| crystal | symmetry | functional | energy relative to the P63/m phase [meV per atom] |
|---|---|---|---|
| willemite-II Si$_3$N$_4$ | I$\bar{4}$3d, no. 220 | DFT-PBE | 99.50 |
| spinel Ge$_3$N$_4$ | - | PET-MAD-S 1.6 (machine-learned potential) | 112.3 |